Simulation summary

a Si vacancy near the interface of SiO2 on Si0.75Ge0.25(110) strained to Si, 6.7 Å into the Si0.75Ge0.25 from interface 1, at a site bonded to 2 Ge + 2 Si, Fermi level at the VBM of Si0.75Ge0.25, against Si by HISS (remark: one site in one model; not checked against measurements) → E_f (q = +1) 4.10 eV, E_f (q = 0) 4.09 eV, E_f (q = -1) 4.82 eV, E_f (q = -2) 5.96 eV, E_f (q = -3) 7.55 eV
single O atom adsorbed on clean RuO2(110) by r2SCAN+rVV10 (remark: this method missed its lab check on barriers; the slab's magnetism may be an artefact) → adatom migration barrier for hopping in the most favourable direction 1.447 eV
gas-phase Rh(C2H4)2(acac) + Si2H6 oxidative addition yielding Rh(C2H4)2(SiH3)2(acac), acac: acetylacetonate by ωB97M-V//ωB97X-D3(BJ) (remark: this method missed its lab check on activation energies) → ΔH‡(298 K) relative to separated reactants on the singlet surface 50.1 kJ mol⁻¹
amorphous In-Zn-O with In:Zn = 1:2, Zn atom (bonded to 5 O at 1.93 to 2.22 Å), defect-free, quenched sample 3 by HSE06 on r2SCAN geometries (remark: such values missed their lab check; a learned potential made the glass) → C_Q(⁶⁷Zn) -31.5 MHz
Ge(100)-(2×1) with one SH and one H per dimer, all SH on the same side of the dimer row, reaction S-H* + Si2Cl6 → S-Si(SiCl3)Cl2* + HCl (first ligand exchange; SiCl3 = trichlorosilyl), 1.28 nm² cell by transition-state theory on rev-vdW-DF2//r2SCAN+rVV10 (remark: r2SCAN+rVV10 missed its lab check on barriers) → log10 k (s⁻¹) for barrier crossing from the adsorbed state, 300 °C 4.5, log10 k (s⁻¹) for barrier crossing from the adsorbed state, 400 °C 5.6
Hf(CH3O)(MeCp)2(NH2) adsorbed on Hf/N-terminated HfN(100) by rev-vdW-DF2 → d_min(Hf–N), adsorbate Hf to surface N 2.24 angstrom, shortest bond from adsorbate Hf to surface Hf 3.19 angstrom, d_min(C–Hf), adsorbate C to surface Hf 2.65 angstrom, d_min(O–Hf), adsorbate O to surface Hf 2.17 angstrom, d_min(N–Hf), adsorbate N to surface Hf 2.24 angstrom, longest C-C bond length in the adsorbate 1.50 angstrom
amorphous In-Ga-Zn-O (In:Ga:Zn = 4:2:3), In atom (bonded to 6 O; 3.69 Å from the defect) at an O vacancy with one H 3.7 Å away (charge -1; as H on metal; the missing O was bonded to 1 In, 1 Ga and 2 Zn; the metals nearest to the vacant site are Zn at 1.6 Å, In at 2.0 Å, In at 2.2 Å, Zn at 2.3 Å and Ga at 3.0 Å) by HSE06 on r2SCAN geometries (remark: such values missed their lab check, which had only other elements; a learned potential made the glass; it may ionize in a larger cell; metals trap two of the electrons, and in HSE06 such forms are almost never as stable as charge +1; the sign means little, as η is near 1) → ¹¹⁵In C_Q 108 MHz
HfSiO4 (I41/amd), Sc on Hf's site, charge 0, spin 1/2, about C1 symmetry, nucleus: O with 1 Si at 1.63 Å, 1 Sc at 2.17 Å and 1 Hf at 2.20 Å, 2.62 Å from the atom with the most spin by hybrid DFT (HSE06) (remark: a lower, rearranged state exists) → ¹⁷O A-tensor eigenvalue of smallest magnitude -3.59 MHz, ¹⁷O principal hyperfine coupling constant (middle by magnitude) -3.69 MHz, largest-magnitude principal value of the ¹⁷O hyperfine tensor -13.3 MHz, core spin-polarisation contribution to A_iso(¹⁷O) 2.37 MHz
a single W adatom on Ru(0001) with Mg in a quarter of its top layer by r2SCAN+rVV10 (remark: not checked against measurements; the program warned about an electronic state; the slab's magnetism may be an artefact; the added element's arrangement is assumed) → energy barrier for the exchange mechanism with a surface atom 2.885 eV
bare rutile SnO2(110), ordered monolayer of the amine C4H11N (R-NH2 → RNH2*, R = butyl) by r2SCAN+rVV10 on rev-vdW-DF2 geometries (remark: not checked against measurements; sensitive to the slab's thickness; a small difference, which magnifies errors) → reaction energy per additional molecule as coverage goes from 2.33 to 3.11 nm⁻² (negative if favourable) -1.9 eV
the aqueous cleavage of the Si-N bond of SiF2-NH in the ring SiF2NH(SiH2NH) (a cluster model of silicon nitride) by water, 3 further explicit waters, in pure water, associative path by DLPNO-CCSD(T)/CBS//B3LYP-D4 plus ωB97M-V/SMD solvation (remark: this method missed its lab check; ωB97M-V's Si-N barriers are far below those from measured etch rates) → largest free energy barrier at 25 °C measured from the reactants or any preceding minimum 36.1 kJ mol⁻¹, base-10 logarithm of the per-bond Eyring rate (s⁻¹) in neat water at 25 °C 6.5
initially clean Cu(111) with 6.1 Cl atoms added per nm², recoil ejection of CuCl from the surface, kick along the outward normal to the group CuCl as a whole with ligands that it shared with its neighbours, which has 9 Cu-Cu and 2 Cl-Cu bonds to the surface and whose Cu lies 1.86 Å below the highest atom, 0.66 nm² cell at 0 K, one trajectory after a recoil of 6.766 eV by r2SCAN molecular dynamics → E_kin,⊥(CuCl) at t = 15.18 fs 6.16 eV, E_kin,⊥(CuCl) at t = 30.37 fs 5.30 eV, E_kin,⊥(CuCl) at t = 45.85 fs 4.57 eV, E_kin,⊥(CuCl) at t = 62.72 fs 3.90 eV, E_kin,⊥(CuCl) at t = 81.31 fs 3.34 eV, E_kin,⊥(CuCl) at t = 103.49 fs 2.86 eV
aluminum nitride (P6_3mc, #186), Cr substituting for Al at an a-type threading edge dislocation (TED), Burgers vector 1/3⟨11-20⟩, line along [0001], glide plane (1-100), core structure: 4 ring, one defect per 10.0 Å of line by dielectric-dependent r2SCAN hybrid on r2SCAN geometries (remark: the same calculation in r2SCAN missed its lab check in Si; the clean core has a lower form, which was corrected for) → segregation energy to the dislocation for charge state 0, sign chosen so that positive means attraction 2.15 eV
freestanding (100)-oriented HfO2 thin film 6 cation layers thick, cut from the ferroelectric orthorhombic Pca2_1 phase, polar axis c, 1×2 cell, bare, doped with 1 Ce for Hf per 51 Å² cell, dopants in the outermost cation layer by PBEsol on r2SCAN+rVV10 geometries (remark: not checked against measurements; includes a lasting rearrangement of the host) → solution energy per Ce, taking up fluorite CeO2 and giving off monoclinic HfO2 -0.372 eV per Ce, ΔE_vac(doped) − ΔE_vac(undoped) with ΔE_vac taken as dopant-side face minus far face -0.39 eV
regular Si-Si bond site with nitrogen added near the interface between SiO2 and a (001)-oriented Si substrate (model 3), 1.6 Å into the Si from interface 1 by TASK (remark: one site in one model; the defect moves or rebonds away from this site; its rebonding leaves an atom further out short of a bond; the same calculation in HSE06 missed its lab check) → defect level (+1/-1) above E_V of silicon 0.76 eV
splitting of surface-bound N2O into surface-bound NO and one nitrogen adatom on rhodium (111) precovered with methylcyclopentadienyl at an areal density of 1.9 nm⁻², 1.57 nm² cell by rev-vdW-DF2 (remark: not checked against measurements) → Δ_rE for separately adsorbed species -1.77 eV
amorphous HfO2 on amorphous InGaZnO4, O atom (bonded to 4 Hf at 2.20 to 2.46 Å; 1.3 Å from the defect's centre; 3.0 Å into the amorphous HfO2 from the interface) at an O vacancy (charge +2; 3.7 Å into the amorphous HfO2 from the interface) in a stack by r2SCAN ΔSCF on HSE06 geometries (remark: atoms' shifts narrowly missed their lab check; one small model of the interface; includes a wider rearrangement of the stack) → O 1s chemical shift from the average binding energy in the bulk-like region of the amorphous HfO2 in the absence of the defect 1.01 eV
divanadium nitride (P-31m, #162), iridium at the vanadium position (Ir_V), rich limits set by the pure elements or spontaneous vacancies, ignoring other compounds by RPBE on r2SCAN geometries (remark: not checked against measurements) → heat of solution of bulk iridium at the V-rich limit 2.60 eV, heat of solution of bulk iridium at the N-rich limit 1.32 eV
periclase (magnesia), niobium at the magnesium position (Nb_Mg), charge +1, spin 1, about D4h symmetry by PBEsol on HSE06 geometries → net unpaired spin on all magnesium atoms combined 0.08 electrons, net unpaired spin on all niobium atoms combined 1.42 electrons, net unpaired spin on all oxygen atoms combined 0.49 electrons
GaAs (F-43m) with a substitutional scandium concentration of 1.4×10²¹ cm⁻³ (6.25% of the gallium sublattice), periodic array of neutral dopants, at the undoped r2SCAN lattice, no spin-orbit coupling by DFT (r2SCAN) (remark: not checked against measurements) → center of gravity of the scandium d level in the conduction band referenced to the valence band maximum 2.48 eV, lower edge of the resonant Sc d level in the CB with respect to the VBM 1.60 eV, upper edge of the Sc d level in the conduction band relative to the VBM 4.24 eV, Sc d-level filling in the conduction band 0.0 %, weight on the Sc site of the Sc d level in the CB 46 %
wurtzite GaN (P63mc), Mn on Ga's site next to P on N's site, charge 0, spin 2, about C3v symmetry, nucleus: N with 3 Ga at 1.92 to 1.94 Å and 1 Mn at 1.99 Å, 1.99 Å from the atom with the most spin, mean of 3 alike by r2SCAN on HSE06 geometries → e²Qq/h (¹⁴N) -1.12 MHz, site spin magnetisation (Voronoi-cell integration) 0.066 electrons
amorphous In-Ga-Zn-O (In:Ga:Zn = 1:1:4), O atom (neighbours Zn at 2.00 Å (which has 4 O), Zn at 2.09 Å (4 O), In at 2.11 Å (5 O), In at 2.20 Å (6 O)), defect-free, quenched sample 6, 1 eV broadening, energy scale calibrated to ZnO's measured peak by r2SCAN with half a core hole (remark: such values missed their lab check; a learned potential made the glass) → O K-edge XANES onset energy at σ = 0.25 Mb 531.60 eV, centroid energy of the O K-edge absorption spectrum between 528 and 548 eV 538.54 eV, O K-edge XAS peak position (1st of 4 peaks) 533.3 eV, absorption peak position E_peak at the O K edge (peak 2 of 4) 535.7 eV, E_peak (O K-edge absorption, peak 3 of 4) 538.2 eV, O K-edge XAS peak position (4th of 4 peaks) 540.3 eV
the aqueous cleavage of the Si-N bond of Si(OPO(OH)2)(OH)2-NHSiH3 (a cluster model of nitride in phosphoric acid) by two HF, 3 further explicit waters, etchant at 1 mol/L, its parts already together, associative path by LC-ωPBE-D3(BJ)/SMD//B3LYP-D4 (remark: this method missed its lab check; ωB97M-V's Si-N barriers are far below those from measured etch rates) → largest free energy barrier at 25 °C measured from the reactants or any preceding minimum 36.3 kJ mol⁻¹, log10 of the pseudo-first-order Eyring rate constant per bond in s⁻¹ at 25 °C and 1 mol/L preassociated etchant 6.4
freestanding (001)-oriented Hf0.5Zr0.5O2 thin film 4 cation layers thick, cut from the ferroelectric orthorhombic Pca2_1 phase, polar axis c, Hf and Zr in alternate planes, 1×2 cell, with 1 × (O²⁻ added on the positive face and O²⁻ taken off on the negative face) per 53 Å² cell by HSE06 on r2SCAN+rVV10 geometries (remark: not checked against measurements; it may have no barrier to the lower form; only metastable) → vacuum-level shift on going from the negatively to the positively polarised face -0.25 eV
zinc-blende GaP (F-43m), Cd on Ga's site next to O on P's site, charge 0, C3v symmetry, local vibrational mode: the only one, in a phonon gap by PBEsol at r2SCAN's lattice (remark: its lab check passed, but had no case like this) → harmonic vibrational frequency (64-site supercell, single k-point) 275 cm^-1
amorphous In-Zn oxide (In:Zn = 1:5), In atom (bonded to 6 O at 2.11 to 2.31 Å), defect-free, quenched sample 6 by HSE06 on r2SCAN geometries (remark: such values missed their lab check, which had only other elements; a learned potential made the glass) → ¹¹⁵In C_Q 199 MHz
TaIr (Pmma, #51) by PBEsol + Boltzmann transport (remark: the same calculation in r2SCAN missed its lab check; the phonons aren't converged; the lattice has imaginary phonons at 295 K in one or more functionals) → electron mean free path λ along a at 295 K, from the ρλ product and the phonon-limited resistivity 2.45 nm, electron mean free path λ along b at 295 K, from the ρλ product and the phonon-limited resistivity 2.58 nm, electron mean free path λ along c at 295 K, from the ρλ product and the phonon-limited resistivity 3.71 nm, a-axis electron mean free path at 295 K (current-weighted average) 2.94 nm, electron mean free path along [010], weighted by contribution to the current, at 295 K 3.33 nm, current-weighted electron MFP along c at 295 K 4.25 nm
dissociation of adsorbed CH3CH2OH into adsorbed CH3CHOH and H on CO-precovered Ir(111) (7.8 CO per nm²), 1.03 nm² cell by harmonic transition-state theory on RPBE//rev-vdW-DF2 (remark: the layer rearranges into a higher form than its reference, and a lower one may exist) → 300 °C reverse rate constant per site at unit coverages, log10(k/s⁻¹) 7.7, log10 γ (reaction probability per gas-phase collision with the surface, no blocking by the layer, 300 °C) -22.5
Li adatom on monolayer 1H-MoS2 (free-standing, one S vacancy in the upper face) under 6% biaxial tension, where it lands from above, in a periodic sheet of 80 atoms by HSE06+rVV10 on r2SCAN+rVV10 geometries → top filled electronic level, measured from the vacuum level on the side where the atom sits -5.78 eV, E_LUMO vs. vacuum level on the side with the atom -4.93 eV
Al2O3-covered Si(001), Al atom (bonded to 4 O at 1.69 to 1.82 Å; 3.3 Å from the defect's centre; 2.7 Å into the amorphous Al2O3 from the interface) at a Si dangling bond (backed by two Si and one O) with P in place of the Si (charge 0; 0.5 Å into the Si from the interface) in a stack by hybrid DFT (HSE06) (remark: one small model of the interface) → Al IAO charge (ground state) 1.31 e
CoCl2(10-14) with a single CoCl2 unit added, ligand transfer Cl* + Hacac → acac* + HCl, which hands acac to the added Co atom (originally bonded to 4 Cl), 1.49 nm² cell by HSE06-D3(BJ)//r2SCAN+rVV10 (remark: r2SCAN+rVV10 missed its lab check on barriers; a higher saddle may lie on the way) → activation barrier relative to the adsorbed state 0.78 eV, relative energy of the transition state, with the separated reactants as zero -0.67 eV, backward barrier from the adsorbed product state 0.26 eV, effective activation energy E_a,eff (largest uphill climb from any state to a later one, desorption included) 0.84 eV
RuO3 on Al/Ru-terminated RuAl(110) by r2SCAN+rVV10//rev-vdW-DF2 (remark: the same calculation in rev-vdW-DF2 missed its lab check; some starts fell apart, so it may be short-lived; the slab's lower magnetic state isn't used) → binding energy to the surface (negative if bound) -5.89 eV, formation energy relative to Ru(s), H2O(g) and H2(g) 0.82 eV